{"compound": "α-cristobalite SiO2(101) with 4.9 ≡Si-OH per nm² (one OH per surface Si bearing it)", "system": "etch step (*NH)2(*O)SiF + HCl(g) → (*NH)(*O)SiClF···*NH2 (HCl adding across the Si-N back bond; NH in place of two of the site's O neighbours), 1.63 nm² cell", "method": "r2SCAN+rVV10", "length of the new Si-Cl bond in the product [Å]": 2.22, "length of the new N-H bond in the product [Å]": 1.02}
{"compound": "clean W(110)", "system": "reaction Hf(NMe2)4 → Hf(NMe2)3* + NMe2* (Hf(NMe2)4 = tetrakis(dimethylamido)hafnium) at a full inhibitor layer of trimethoxy(phenyl)silane (bound by SiPh(OMe)3 → SiC9H13O3* + ½ H2; 1.3 per nm²), 1.48 nm² cell, gas at 10 Pa", "method": "transition-state theory on rev-vdW-DF2//r2SCAN+rVV10", "remark": "not checked against measurements; the product can fall back, so it assumes a further step that takes 1 s; with estimated vibrations", "log10 of the net rate per site in s⁻¹, ignoring competing reactions (150 °C)": -10.5, "log10 of the net rate per site in s⁻¹, ignoring competing reactions (250 °C)": -10.9, "log10 of the net rate per site in s⁻¹, ignoring competing reactions (350 °C)": -12.3}
{"compound": "interstitial H in amorphous In-Zn oxide (In:Zn = 2:1)", "method": "HSE06", "remark": "a learned potential made the glass; not checked against measurements; in r2SCAN it would probably ionise first at some sites; a larger cell would probably lower r2SCAN's barrier at some sites", "standard deviation over sites of the lowest single-hop barrier (charge -1, H moves among the metals) [eV]": 0.43}
{"compound": "peroxide state of self-trapped holes (charge +2) in amorphous In-Zn oxide with cation ratio In:Zn = 1:5", "system": "on atoms within a few Å of an O site at the top of the valence band, originally bonded to Zn at 1.88 Å, Zn at 2.01 Å, Zn at 2.06 Å, Zn at 2.09 Å", "method": "HSE06 (relaxed in HSE06)", "remark": "a learned potential made the glass; not checked against measurements, and a related check on crystals missed; one site in one model", "effective correlation energy U [eV]": -0.56}
{"compound": "B11 CuTi", "method": "PBEsol + Boltzmann transport", "remark": "the same calculation in r2SCAN missed its lab check", "phonon-limited resistivity at 295 K (along a) [μΩ cm]": 14.9, "phonon-limited resistivity at 295 K (along c) [μΩ cm]": 19.7, "phonon-limited resistivity at 295 K (averaged over directions) [μΩ cm]": 16.2}
{"compound": "H atom in an interstitial position near the boundary between nitrided SiO2 and 4H-SiC polar faces", "system": "1.0 Å into the 4H-SiC from interface 1, the Si face, (0001), of 4H-SiC against nitrided SiO2, bonded to 1 C + 1 Si at charge +1, bonded to 2 Si at charge -1, Fermi level at the VBM of 4H-SiC, against H2 molecules", "method": "HISS", "remark": "one site in one model; its depth differs with its charge; not checked against measurements", "formation energy (charge -1) [eV]": 4.55}
{"compound": "bond scission of adsorbed SiH3OCH3 that gives CH3O* and SiH3* on the Si-terminated (10-12) surface of NbSi2", "method": "harmonic transition-state theory on RPBE//rev-vdW-DF2", "remark": "the barrier may be too low, as DFT didn't follow the whole path", "log10 of the forward rate constant in s⁻¹ (200 °C)": 10.8, "log10 of the forward rate constant in s⁻¹ (300 °C)": 11.3, "log10 of the forward rate constant in s⁻¹ (400 °C)": 11.6, "log10 of the backward rate constant in s⁻¹ (300 °C, per site at unit coverages)": 6.6, "log10 of the reaction probability per collision from the gas (300 °C)": -4.9}
{"compound": "m-hafnium(IV) oxide", "system": "Si at the Hf position (SiHf), net spin 0 μB at charge 0 and 1 μB at charge -1, in a metastable form at charge 0", "method": "DD-r2SCAN", "remark": "other motions may carry the capture; one vibration describes it poorly; the carrier changes its orbital on the way; the host also self-traps holes; from an extrapolated curve; such barriers missed their lab check, and real ones can be far lower", "Marcus capture barrier (hole capture at charge -1) [eV]": 0.61}
{"compound": "amorphous In-Ga-Zn-O (In:Ga:Zn = 2:2:1)", "system": "O atom (neighbours Ga at 1.84 Å (which has 4 O), Ga at 1.90 Å (5 O), In at 2.34 Å (6 O)), defect-free, quenched sample 1, 1 eV broadening, energy scale calibrated to ZnO's measured peak", "method": "r2SCAN with a full core hole", "remark": "such values missed their lab check; a learned potential made the glass", "onset of the O K-edge absorption (where the cross-section reaches 0.25 Mb) [eV]": 532.39, "centroid of the O K-edge absorption (over 528 to 548 eV) [eV]": 538.25, "peak energy of the O K-edge absorption (1st of 2 peaks) [eV]": 534.2, "peak energy of the O K-edge absorption (2nd of 2 peaks) [eV]": 536.7}
{"compound": "zinc-blende indium monophosphide", "space_group": "F-43m", "system": "O at the P position (OP), charge -1", "method": "PBEsol", "remark": "from a small supercell, whose images affect the defect strongly", "on-site force constant of O (in any direction) [eV/Å²]": 5.2}
{"compound": "clean SnO2(110) (rutile)", "system": "reaction Sn(OCH3)* + CH3OH(g) → Sn(OCH3)2* + H* (on O) at a top Sn atom (originally bonded to 5 O), 1.29 nm² cell", "method": "RPBE//r2SCAN+rVV10", "remark": "not checked against measurements; a state may be metastable; sensitive to the slab's thickness", "reaction energy of the ligand's uptake [eV]": 0.47}
{"compound": "wurtzite gallium mononitride", "space_group": "P6_3mc", "system": "N vacancy (VN), charge +2, spin 1/2, about C3v symmetry, nucleus: Ga with 4 N at 1.94 to 1.95 Å, 3.25 Å from the atom with the most spin", "method": "DD-PBE0 on HSE06 geometries", "remark": "this charge is never the stable one; rough, as it's sensitive to the k-mesh; the isotropic part lacks core polarization", "isotropic ⁶⁹Ga hyperfine coupling a [MHz]": 24.6, "axial ⁶⁹Ga hyperfine coupling b (A∥ = a + 2b) [MHz]": 0.87}
{"compound": "elemental rhodium", "space_group": "Fm-3m", "system": "interstitial Cl atom (Cl_i), under 1 bar of Cl2, if no compound forms", "method": "PBEsol on rescaled r2SCAN geometries", "remark": "not checked against measurements; the small cell strains the interstitial, raising its energy", "log10 of the solubility in Cl atoms per host atom (100 °C)": -77.5, "log10 of the solubility in Cl atoms per host atom (400 °C)": -45.3, "log10 of the solubility in Cl atoms per host atom (800 °C)": -30.2}
{"compound": "amorphous In-Zn oxide (In:Zn = 1:1)", "system": "In atom (neighbours O at 2.09, 2.09, 2.11, 2.23, 2.29 and 2.59 Å; nearest metal Zn at 2.89 Å; 4.53 Å from the defect) at interstitial H (charge 0; as H on metal; nearest metals Zn at 1.8 Å, Zn at 1.8 Å, Zn at 2.9 Å, Zn at 3.1 Å and In at 3.6 Å)", "method": "r2SCAN", "remark": "a learned potential made the glass; this form is never the stable one in HSE06", "net s spin on the atom (in its PAW sphere) [electrons]": -0.001, "net p spin on the atom (in its PAW sphere) [electrons]": 0.000, "net d spin on the atom (in its PAW sphere) [electrons]": 0.001}
{"compound": "H-covered Si(001)-2×1, strained by −3.0% in its plane", "system": "reaction GeH4(g) + H* → GeH3* + H2(g) (exchange with a surface group; the two bonds swap partners) at a surface Si atom, 2.22 nm² cell", "method": "HSE06-D3(BJ)//r2SCAN+rVV10", "remark": "not checked against measurements", "adsorption energy before reaction (negative if bound) [eV]": -0.27, "reaction energy (from the separated reactants to the separated products) [eV]": -0.41, "reaction energy (from the separated reactants to the adsorbed products, before desorption) [eV]": -0.47, "desorption energy of the gaseous product [eV]": 0.06}
{"compound": "Ge(110), with one H on each top Ge atom", "system": "etch step (*Ge)(*GeH)2GeH + H2O(g) + NH3(g) → (*Ge)(*GeH)2Ge(OH) + H2(g) + NH3(g) (H2O replacing H, with NH3 as the proton's relay), 1.36 nm² cell", "method": "HSE06-D3(BJ)//r2SCAN+rVV10", "remark": "not checked against measurements", "co-adsorption energy of both molecules before reaction (negative if bound) [eV]": -0.57, "reaction energy (from the separated reactants to the separated products) [eV]": 0.09, "reaction energy (from the separated reactants to the adsorbed products, before desorption) [eV]": -0.23, "desorption energy of both gaseous products [eV]": 0.32}
{"compound": "clean Si(001)-2×1", "system": "reaction SiH3CH3(g) → SiH2CH3* + H* (dissociative adsorption; SiH2CH3 goes to the P atom and H to the Si atom) at the two atoms of one dimer (bare Si and bare P), 2.36 nm² cell", "method": "r2SCAN+rVV10", "zero-point correction to the activation barrier (from the adsorbed state) [eV]": -0.01, "zero-point correction to the transition-state energy (relative to the separated reactants) [eV]": 0.02, "zero-point correction to the adsorption energy before reaction [eV]": 0.03, "zero-point correction to the reaction energy (from the separated reactants to the product) [eV]": 0.05}
{"compound": "CHCHC/Mo(321)", "method": "r2SCAN+rVV10//rev-vdW-DF2", "remark": "the same calculation in rev-vdW-DF2 missed its lab check", "formation energy (against CH4(g) and H2(g)) [eV]": 2.13}
{"compound": "monoclinic ZrO2(-111), hydroxylated (4.5 bridging OH per nm²)", "system": "reaction O-H* + Mo(MeCp)(CO)2(NO) → O-Mo(CO)2(NO)* + MeCpH (Mo(MeCp)(CO)2(NO) = dicarbonyl(methylcyclopentadienyl)(nitrosyl)molybdenum), 1.33 nm² cell, gas at 10 Pa", "method": "transition-state theory on ωB97M-V//r2SCAN+rVV10", "remark": "r2SCAN+rVV10 missed its lab check on sticking probabilities; with estimated vibrations", "log10 of the net rate per site in s⁻¹, ignoring competing reactions (150 °C)": -6.3, "log10 of the net rate per site in s⁻¹, ignoring competing reactions (250 °C)": -5.5, "log10 of the net rate per site in s⁻¹, ignoring competing reactions (350 °C)": -4.9, "log10 of the net rate per site in s⁻¹, ignoring competing reactions (450 °C)": -4.4}
{"compound": "wurtzite GaN with Gd on 8.33% of the cation sites", "system": "(0001) film at 0% biaxial strain, one quasi-random Ga44Gd4N48 cell", "method": "PBEsol", "remark": "the same calculation in r2SCAN+rVV10 missed its lab check", "optical permittivity perpendicular to c": 6.15, "optical permittivity along c": 6.32}
{"compound": "gaseous SnMe3(dmae)⁺", "system": "doublet, cation of: (2-dimethylaminoethoxo)trimethyltin", "method": "ωB97X-D3(BJ)", "Hirshfeld charge on the Sn atom [e]": 0.61, "Hirshfeld charge on each methyl ligand [e]": -0.07, "Hirshfeld charge on the 2-dimethylaminoethoxo ligand [e]": 0.58, "Hirshfeld spin population on the Sn atom": 0.00, "Hirshfeld spin population on each methyl ligand": 0, "Hirshfeld spin population on the 2-dimethylaminoethoxo ligand": 1}
{"compound": "amorphous InGaZnO4 with a low mass density of 5.24 g cm⁻³", "system": "O vacancy (charge +1; the missing O was bonded to 1 In, 1 Ga and 1 Zn; nearest metals Ga at 1.7 Å, In at 2.2 Å, Zn at 3.0 Å, Zn at 3.4 Å and Zn at 3.8 Å)", "method": "r2SCAN", "remark": "not checked against measurements; a learned potential made the glass; this form is never the stable one in HSE06", "standard deviation of the whole ESR pattern from In, Ga and H hyperfine splittings [mT]": 86.6, "standard deviation of the whole ESR pattern from In, Ga and H hyperfine splittings (without the nucleus that adds most) [mT]": 51.5, "participation ratio of the spin (as a share of a cell of about 170 atoms)": 0.037}
{"compound": "BiScO3 with the perovskite structure", "system": "stress-free, space group R3c, pseudocubic axes a ≤ b ≤ c, single domain at 0 K and fixed strain", "method": "r2SCAN+rVV10 with PBEsol's Born charges and ε∞", "remark": "not checked against measurements; the cell is polar, so this may be a frozen ferroelectric's response", "static permittivity along a": 42.4, "static permittivity along b": 42.4, "static permittivity along c": 42.8}
{"compound": "an isolated pair of neutral N and Mg atoms", "system": "lowest electronic state found, head-on collision, by centre-of-mass energy", "method": "scalar-relativistic PBE0", "remark": "not checked against measurements", "distance of closest approach (at 1000 eV) [Å]": 0.2883, "distance of closest approach (at 3000 eV) [Å]": 0.1601}
{"compound": "the reaction Co(PF3)* → Co* + PF3* on Si-terminated CoSi2(111)", "method": "rev-vdW-DF2", "remark": "the barrier may be too low, as DFT didn't follow the whole path", "Co-P distance in the transition state (breaking bond) [Å]": 2.84, "magnitude of the transition state's imaginary frequency (rigid slab) [cm-1]": 67, "net Bader charge on the adsorbate in the transition state [e]": -0.52, "zero-point correction to the forward barrier [eV]": -0.03}
{"compound": "CHNH(ads) → HCN(ads) + H(ads) on Al-terminated θ-phase CuAl2(001)", "method": "harmonic transition-state theory on rev-vdW-DF2", "remark": "this method missed its lab check on barriers", "log10 of the forward rate constant in s⁻¹ (200 °C)": -2.6, "log10 of the forward rate constant in s⁻¹ (300 °C)": 0.1, "log10 of the forward rate constant in s⁻¹ (400 °C)": 2.1}
{"compound": "gaseous CoHCl", "system": "name: chlorohydridocobalt", "method": "ωB97M-V without VV10//ωB97X-D3(BJ)", "dipole moment [D]": 1.60}
{"compound": "gaseous Ti(NH3)", "system": "name: amminetitanium", "method": "binary-encounter-Bethe (BEB) theory on Hartree-Fock orbitals with an ωB97M-V threshold", "remark": "not checked against measurements; Hartree-Fock's electronic state may differ from DFT's", "total electron-impact ionization cross section at 8 eV [Å²]": 3.26, "total electron-impact ionization cross section at 10 eV [Å²]": 4.93, "total electron-impact ionization cross section at 12 eV [Å²]": 6.10, "total electron-impact ionization cross section at 15 eV [Å²]": 7.27, "total electron-impact ionization cross section at 20 eV [Å²]": 8.46, "total electron-impact ionization cross section at 30 eV [Å²]": 9.58}
{"compound": "reaction NH* → H* + N* on N-terminated ε-TaN(10-11)", "method": "harmonic transition-state theory on optB88-vdW//rev-vdW-DF2", "remark": "the same calculation in rev-vdW-DF2 missed its lab check on barriers", "log10 of the forward rate constant in s⁻¹ (200 °C)": -3.0, "log10 of the forward rate constant in s⁻¹ (300 °C)": -0.2, "log10 of the forward rate constant in s⁻¹ (400 °C)": 1.8, "log10 of the backward rate constant in s⁻¹ (300 °C, per site at unit coverages)": -1.5}
{"compound": "amorphous Si3N4 surface with 4.3 NH2 nm⁻² and 4.3 NH nm⁻²", "system": "reaction N-H* + Ru(EtCp)2 → N-Ru(EtCp)* + EtCpH (Ru(EtCp)2 = bis(ethylcyclopentadienyl)ruthenium) at a full inhibitor layer of 2,2,6,6-tetramethyl-3,5-heptanedione (enol) (bound by Hthd + NH2* → C11H19O2* + NH3; 1.7 per nm²), less one molecule per cell,, 1.16 nm² cell, gas at 10 Pa", "method": "transition-state theory on optB88-vdW//r2SCAN+rVV10", "remark": "not checked against measurements; crowded by its periodic images; its edge-sharing tetrahedra may be unusually reactive; one patch of a glass that a learned potential made; the product can fall back, so it assumes a further step that takes 1 s; the reference layer relaxed to a lower form; the slab has a lower form; with estimated vibrations", "log10 of the net rate per site in s⁻¹, ignoring competing reactions (150 °C)": -20.4, "log10 of the net rate per site in s⁻¹, ignoring competing reactions (250 °C)": -16.9, "log10 of the net rate per site in s⁻¹, ignoring competing reactions (350 °C)": -13.6}
{"compound": "ruthenium monosilicide", "space_group": "Pm-3m", "system": "oxygen displaced off-center from the ruthenium lattice site", "method": "PBEsol", "remark": "not checked against measurements", "formation energy relative to that of O's most stable site (extreme Ru-rich limit, where a native defect costs no energy) [eV]": 0.00, "formation energy relative to that of O's most stable site (extreme Si-rich limit, where a native defect costs no energy) [eV]": 0.00, "formation energy relative to that of O's most stable site (chemical potentials midway between their two extremes) [eV]": 0.00}
{"compound": "a free-standing (001) film of 6 cation layers cut from polar orthorhombic (Pca21) HfO2", "system": "polar axis c, 1×2 cell, with 2 × (OH⁻ added on the positive face and H⁺ added on the negative face), doped with 2 In for Hf and 1 O vacancy per 52 Å² cell, dopants in the outermost cation layer at the polarization's positive face", "method": "PBEsol on r2SCAN+rVV10 geometries", "remark": "not checked against measurements; includes a lasting rearrangement of the host", "solution energy (taking up bixbyite In2O3 and giving off monoclinic HfO2) [eV per In]": -0.052}